Simulation summary

* Si2N2O [Cmc21], Ti on Si's site, net spin 1 μB at charge -1 and 2 μB at charge -2: HSE06 (remark: one charge is never the lowest (negative U); such values missed their lab check) emission width at 0 K (hole capture at charge -2) 0.59 eV
* HCOOH* → CHOH* + O* on Ru(10-15) with 1.2 chd per nm², 1.69 nm² cell, chd: 1,3-cyclohexadiene: harmonic transition-state theory on RPBE//rev-vdW-DF2 log10 of the forward rate constant in s⁻¹ (200 °C) 5.5, log10 of the forward rate constant in s⁻¹ (300 °C) 6.8, log10 of the forward rate constant in s⁻¹ (400 °C) 7.7, log10 of the backward rate constant in s⁻¹ (300 °C, per site at unit coverages) -0.7
* La-doped polar orthorhombic Hf<sub>0.5</sub>Zr<sub>0.5</sub>O<sub>2</sub> (Pca2₁) with La on 12.5% of cation sites and charge-compensating vacancies on 3.12% of O sites, (111)-oriented film at 0% biaxial strain, single Hf<sub>14</sub>Zr<sub>14</sub>La<sub>4</sub>O<sub>62</sub> special quasirandom structure: r2SCAN+rVV10 mean polar displacement of the anions from their fluorite sites 0.221 Å
* galena (lead(II) sulfide) [#225], Cl on the S site: HSE06 distance from the Cl atom to its nearest neighbour, Pb (charge +1) 3.12 Å, displacement of the Cl atom from the lattice site (charge +1) 0.00 Å
* AlN(10-10) passivated with one NH<sub>2</sub> group per top-layer Al and one H atom per top-layer N, reaction N-AlMeCl* + NH2 → N-AlMe(NH2)* + Cl (ligand's substitution by a radical; following N-H* + AlMe2Cl → N-AlMeCl* + CH4; the grafted Al is bonded to one N and one NH2 of the surface), in-plane supercell area of 0.93 nm²: transition-state theory on HSE06-D3(BJ)//r2SCAN+rVV10 (remark: not checked against measurements; the products lie above the transition state) log10 of the rate constant of crossing the barrier in s⁻¹ (from the adsorbed state, 300 °C) 2.6
* antipolar orthorhombic (Pbca) HfO<sub>2</sub> doped with 6.25 cat.% Lu, charge-compensated by oxygen vacancies on 1.56% of the O sites, epitaxial constraint: polar phase (111), biaxial strain -2%, orientation of lowest energy for this phase, 1 SQS, Hf<sub>30</sub>Lu<sub>2</sub>O<sub>63</sub>: HSE06 on r2SCAN+rVV10 geometries (remark: not checked against measurements) highest filled level relative to the polar Pca21 film's (aligned at the anions) -0.09 eV, lowest empty level relative to the polar Pca21 film's (aligned at the anions) -0.08 eV
* a-InGaZnO<sub>4</sub> with OH coverage of 6.9 nm⁻², N atom (in C4H13N2OTi; bonded to 2 C and Ti) of the adsorbed product of the step O-Ti(NMe2)3* + H2O → O-Ti(NMe2)2(OH)* + HNMe2 (earlier: Ti(NMe2)4 binds at O-H and loses NMe2 as HNMe2), areal coverage of 0.86 per square nanometer: r2SCAN ΔSCF on r2SCAN+rVV10 geometries (remark: not checked against measurements; one small patch, and a learned potential made the glass; the surface is metastable, as it has a lower form; the product may have lower forms) core-level N 1s binding-energy shift (relative to N bonded to 2 C and Ti in gaseous Ti(NMe2)4) -0.14 eV, initial-state part of the N 1s shift (relative to N bonded to 2 C and Ti in gaseous Ti(NMe2)4) 0.75 eV, final-state (screening) part of the N 1s shift (relative to N bonded to 2 C and Ti in gaseous Ti(NMe2)4) -0.89 eV
* wurtzite GaN with Zn on 16.7% of the cation sites and Ge on 16.7% of the cation sites, stress-free, one quasi-random Ga32Zn8Ge8N48 cell, lowest unconstrained path found for polarization reversal in 48 formula units: PBEsol (remark: not checked against measurements) switching barrier 101.3 meV per formula unit
* amorphous In-Ga-Zn oxide (In:Ga:Zn = 3:2:1), In atom (bonded to 6 O; 3.48 Å from the defect) at interstitial H (charge -1; as a hydroxyl; nearest metals Ga at 2.6 Å, Ga at 2.6 Å, In at 2.6 Å, Ga at 2.6 Å and In at 2.7 Å): LAK on r2SCAN geometries (remark: such values missed their lab check, which had only other elements; a learned potential made the glass; it may ionize in a larger cell; metals trap two of the electrons, and in HSE06 such forms are almost never as stable as charge +1) quadrupole coupling C_Q of ¹¹⁵In 150 MHz
* amorphous Nb2O5, one N2 molecule, at one cell's lowest site, centred 2.77 Å from the nearest atom of the undisturbed glass, closest contact N to O 2.78 Å, at rest: r2SCAN+rVV10 (remark: a learned potential made the glass) Bader charge of the molecule -0.02 e, bond length in the molecule 1.113 Å, largest displacement of an atom of the glass 0.06 Å, strain energy of the glass 0.02 eV
* gaseous Si(O)Me, name: methyloxosilicon: G0W0@ωB97X-D3(BJ)//ωB97X-D3(BJ) (remark: not checked against measurements) binding energy of occupied level 1 (counted from the highest, with levels of like energy grouped) 9.2 eV, binding energy of occupied level 2 (counted from the highest, with levels of like energy grouped) 11.0 eV, binding energy of occupied level 3 (counted from the highest, with levels of like energy grouped) 11.5 eV, binding energy of occupied level 4 (counted from the highest, with levels of like energy grouped) 11.7 eV, binding energy of occupied level 5 (counted from the highest, with levels of like energy grouped) 12.1 eV, binding energy of occupied level 6 (counted from the highest, with levels of like energy grouped) 12.9 eV
* hexagonal lanthana [#164], defect pair of Zr on the La site and a vacant O site, charge 0, spin 1/2, on the O site with 4 La at a mean 2.39 Å, about Cs symmetry, nucleus: La with 7 O at 2.37 to 2.77 Å, 5.04 Å from the atom with the most spin: DD-PBE0 on HSE06 geometries (remark: hardly checked against measurements for such a metal; this charge is never the stable one; the orbital term is left out, and may be large; the isotropic part lacks core polarization) isotropic ¹³⁹La hyperfine coupling a -8.43 MHz, axial ¹³⁹La hyperfine coupling b (A∥ = a + 2b) 1.97 MHz
* ligand-exchange pathway from InF₃ + SiCl₄ to InClF₂ + SiCl₃F in the gas phase: r2SCAN-D4//ωB97X-D3(BJ) (remark: not checked against measurements) reaction enthalpy at 298 K -112.8 kJ/mol
* free-standing Hf<sub>0.5</sub>Zr<sub>0.5</sub>O<sub>2</sub> slab (parent phase: tetragonal P42/nmc, orientation: (101), cation layers: 5), indices in the a, b, c = 3.6, 3.6, 5.2 Å setting, Hf/Zr alternating plane by plane, after adsorption of 4 HF per side per 45 Å² cell: r2SCAN+rVV10 (remark: not checked against measurements; it may have no barrier to the lower form; sensitive to the arrangement of H; only metastable) mean bond length of F bound to 3 cations (at the face with the lower vacuum level) 2.32 Å, mean Bader charge of F bound to 3 cations (at the face with the lower vacuum level) -0.78 e
* bare θ-TaN(0001), ending in Ta, ordered monolayer of the amine C4H11N (R-NH2 → RNH2*, R = butyl), 2-molecule cell, 5.38 molecules/nm²: optB88-vdW on rev-vdW-DF2 geometries (remark: not checked against measurements; noisy by about 0.05 eV) work function of the uncoated surface 5.26 eV
* hydroxylated α-Al<sub>2</sub>O<sub>3</sub>(0001) slab carrying 15.3 bridging OH groups per square nanometer of surface, C atom (in C4H10O2Si; bonded to 3 H and C; one of 2 alike) of the adsorbed product of the step O-H* + O-Si(OEt)3* → (O)2Si(OEt)2* + EtOH (earlier: Si(OEt)4 binds at O-H and loses OEt as EtOH), areal coverage of 0.73 per square nanometer: r2SCAN+rVV10 (remark: the product may have lower forms) bond length C-H 1.09 Å, bond length C-C 1.51 Å, height above the adsorbate-free surface's top heavy atom 3.3 Å
* the reaction AlH3(N(CH3)3)* → AlH2(N(CH3)3)* + H* on Al/Co-terminated CoAl(110) precovered with 14.3 Al per nm², 0.91 nm² cell: optB88-vdW//rev-vdW-DF2 (remark: the same calculation in rev-vdW-DF2 missed its lab check on clean surfaces' barriers; the barrier may be too high, as the path starts above the reactants' lowest state) activation barrier from the adsorbed reactant 0.50 eV, energy of the transition state relative to the gas-phase reactant -1.24 eV, energy of the transition state less that on the clean surface, both relative to the gas 2.00 eV
* monoclinic zirconium dioxide, defect pair of C on the O site and Si on the Zr site, charge +3, spin 1/2, on the O site with 3 Zr at a mean 2.09 Å, about C1 symmetry, nucleus: O with 1 C at 1.33 Å and 2 Zr at 2.13 to 2.35 Å, 1.33 Å from the atom with the most spin: HSE06 isotropic ¹⁷O hyperfine coupling a -17.5 MHz, axial ¹⁷O hyperfine coupling b (A∥ = a + 2b) -21.4 MHz, quadrupole coupling eQVzz/h of ¹⁷O -7.32 MHz, field-gradient asymmetry η 0.47, net spin on the atom (in its Voronoi cell) 0.125 electrons, net s spin on the atom (in its PAW sphere) 0.003 electrons
* cubic yttria [#206], Hf on the Y site, Y site surrounded by 6 O atoms averaging 2.28 Å away, m<sub>tot</sub>(q = +1) = 0 μB, m<sub>tot</sub>(q = 0) = 1 μB, q = +1 not in its ground-state configuration: HSE06 mass-weighted displacement ΔQ between the charge states (+1/0) 2.82 amu^½ Å, largest displacement of an atom between the charge states (+1/0) 0.14 Å
* gas-phase dissociative ionization ScCl<sub>3</sub>(thf) + e⁻ → ScCl<sub>3</sub>⁺ + C4H8O + 2 e⁻, thf: tetrahydrofuran: PBE0-D3(BJ)//ωB97X-D3(BJ) (remark: not checked against measurements) thermochemical threshold energy at 0 K 12.35 eV
* Ti-for-Co substitution at the B20 CoSi(001)//O-terminated α-quartz SiO<sub>2</sub>(0001) coincidence interface, areal solute density 1/1.54 nm⁻², commensurate 8:7 surface cells, θ = 0°, ε(SiO<sub>2</sub>) = 2.9%, 1.8%: RPBE (remark: the same calculation in r2SCAN missed its lab check; an idealized interface, with no sites tried inside the SiO2; the partner has distorted; the host has moments that may be an artifact; the interface was relaxed in a higher electronic state; the conductor would break within itself first; the fracture surfaces are metastable; the bare oxygen-rich face may have a lower form) Rice-Wang change in the work of separation per solute atom (negative if embrittling) (solute on the CoSi fracture surface) 0.40 eV
* SiO<sub>2</sub> on the polar planes of GaN, N atom (bonded to 1 Si at 1.70 Å and 3 Ga at 2.03 to 2.08 Å; bonded to the added Si; 1.3 Å into the GaN from the interface at the Ga face (0001) of GaN) at a Ga dangling bond (backed by three N) with Si in place of the Ga (charge +2; 1.3 Å into the GaN from the interface at the Ga face (0001) of GaN) in a stack: PBEsol ΔSCF on HSE06 geometries (remark: atoms' shifts narrowly missed their lab check; one small model of the interface) core-level N 1s binding-energy shift (relative to the same atom without the defect) 1.67 eV, initial-state part of the N 1s shift (relative to the same atom without the defect) 1.62 eV, final-state (screening) part of the N 1s shift (relative to the same atom without the defect) 0.05 eV
* wurtzite gallium nitride [#186], Bi on the Ga site, defects of charge +2 at 1×10²⁰ cm⁻³, no scattering by free electrons or holes, mean over crystal directions: HSE06 (partly with r2SCAN force constants) + T-matrix and Boltzmann transport (remark: the same calculation in r2SCAN missed its lab check on dopants that give free carriers; the defect's scattering is probably a little low; from a small supercell, whose images affect the defect strongly) lattice thermal conductivity at 300 K (with only the defect's force-constant change) 170 W/(m K)
* the reaction Ir(C2H4)2(acac)* → Ir(C2H4)(acac)* + C2H4* on Ir(111) precovered with 7.4 O per nm², 1.61 nm² cell, acac: acetylacetonate: rev-vdW-DF2 (remark: this method missed its lab check on clean surfaces' barriers; any barrier to entering the layer is left out) energy of the transition state relative to the gas-phase reactant -0.58 eV
* dissociation of adsorbed Ni(CH<sub>2</sub>CHCH<sub>2</sub>)<sub>2</sub> into adsorbed Ni(CH<sub>2</sub>CHCH<sub>2</sub>)(CH<sub>2</sub>CCH<sub>2</sub>) and H on the Cl-covered, Si-terminated NiSi<sub>2</sub>(111) surface (7.8 Cl nm⁻²), in-plane cell area 1.15 nm²: rev-vdW-DF2 (remark: this method missed its lab check on clean surfaces' barriers; it may split as it lands; the surface itself rearranges; the layer rearranges into a higher form than its reference, and a lower one may exist) activation barrier from the adsorbed reactant 2.49 eV
* amorphous In-Ga-Zn oxide (In:Ga:Zn = 1:3:6), O atom (bonded to 1 Ga and 2 Zn at 1.81 to 1.95 Å), defect-free, quenched sample 6: r2SCAN with semicore states (remark: such values missed their lab check; a learned potential made the glass) quadrupole coupling C_Q of ¹⁷O 4.89 MHz
* wurtzite zinc oxide [#186], As on the O site, spin-polarized, total moment 2 μB at charge state +1 and 1 μB at charge state 0: HSE06 + one-dimensional multiphonon theory (remark: from an extrapolated curve; depends on where the coupling is taken; such values missed their lab check badly, and real capture can be far faster) direct multiphonon capture cross-section at 300 K (hole capture at charge 0) 3e-17 cm², direct multiphonon capture cross-section at 150 K (hole capture at charge 0) 1.2e-17 cm², direct multiphonon capture cross-section at 450 K (hole capture at charge 0) 7.5e-17 cm², direct multiphonon capture coefficient at 300 K (hole capture at charge 0) 2.7e-10 cm³/s, activation energy of the capture cross-section near 300 K (hole capture at charge 0) 0.05 eV
* S_N-doped cubic BN (F-43m) at 6.25% N-site occupancy (5.3×10^21 cm^-3), neutral dopants on a regular lattice, r2SCAN cell of the dopant-free crystal, SOC off: TASK on r2SCAN geometries (remark: the same calculation in HSE06 missed its lab check) calculated change in the band gap (undoped host with as many electrons in jellium) -0.117 eV, optical effective mass (undoped host with as many electrons in jellium) 0.450 m_e, unscreened plasma energy (undoped host with as many electrons in jellium) 4.03 eV
* non-crystalline Ga-Zn oxide of metal composition Ga:Zn = 1:2, O atom (bonded to 2 Ga and 2 Zn; 2.57 Å from the defect) at an O vacancy holding one H (charge -1; as H on metal; the missing O was bonded to 1 Ga and 2 Zn; nearest metals Zn at 1.5 Å, Ga at 1.6 Å, Zn at 1.9 Å, Ga at 3.2 Å and Zn at 3.2 Å): LAK on r2SCAN geometries (remark: such values missed their lab check; a learned potential made the glass; metals trap two of the electrons, and in HSE06 such forms are almost never as stable as charge +1) quadrupole coupling C_Q of ¹⁷O 2.70 MHz
* the gas-phase dissociative ionization e⁻ + MoCl5(py) → MoCl5 + pyridine⁺ + 2 e⁻, py: pyridine: r2SCAN-D4//ωB97X-D3(BJ) (remark: not checked against measurements) thermochemical threshold energy at 0 K 9.92 eV
* rutile tin dioxide [#136], defect pair of In on the Sn site and a H interstitial, charge +1, spin 1/2, about C1 symmetry, nucleus: O with 2 Sn at 2.17 to 2.18 Å and 1 In at 2.30 Å, with the most spin: r2SCAN on HSE06 geometries (remark: in a test radical the isotropic part was over 25% off the all-electron value) isotropic ¹⁷O hyperfine coupling a -78.2 MHz, axial ¹⁷O hyperfine coupling b (A∥ = a + 2b) -100 MHz
* trimolybdenum silicide [#223], Rh interstitial: optB86b-vdW on r2SCAN geometries (remark: not checked against measurements) solution energy (against bulk Rh) 5.71 eV